DFT results

Formula  System  Method  Remark  Result
amorphous Mo36Si24N40  melt-quenched  GGA-PBEsol  a learned potential made the glass  d_min(Si–Si) 2.29 angstrom; min. Si-to-Mo NN distance 2.36 angstrom; min. Si-to-N NN distance 1.67 angstrom; d_min(Mo–Mo) 2.25 angstrom; min. Mo-to-N NN distance 1.85 angstrom; d_min(N–N) 2.40 angstrom
amorphous Ti36Si24O40  melt-quenched  GGA-PBEsol  its elements have begun to separate, so it may depend on the cell's size; a learned potential made the glass  d_min(Si–Si) 2.30 angstrom; min. Si-to-Ti NN distance 2.42 angstrom; min. Si-to-O NN distance 1.61 angstrom; d_min(Ti–Ti) 2.66 angstrom; min. Ti-to-O NN distance 1.78 angstrom; d_min(O–O) 2.33 angstrom
amorphous Mo36Si24C40  melt-quenched  GGA-PBEsol  some light atoms bonded to each other; a learned potential made the glass  d_min(Si–Si) 2.29 angstrom; min. Si-to-Mo NN distance 2.37 angstrom; min. Si-to-C NN distance 1.81 angstrom; d_min(Mo–Mo) 2.50 angstrom; min. Mo-to-C NN distance 1.95 angstrom; d_min(C–C) 1.35 angstrom